Simulation summary

Q: What does the study of a defect (r2SCAN, against HSE06's band edges, with one trapped carrier's self-interaction removed) give for La on Ba's site in BaSe3 in P-421m?
A: The defect formation energy for a midgap Fermi level, minimized over the allowed atomic chemical potentials is 0.72 eV.

Q: What does the study of a defect (r2SCAN, against HSE06's band edges) give for a Ga substitutional on Ge in Ba₅Ge₂N₆ in C2/c?
A: The defect formation energy for a midgap Fermi level, minimized over the allowed atomic chemical potentials is 0.74 eV and the defect formation energy at mid-gap on the lowest-energy site under the most favorable growth conditions is 0.74 eV.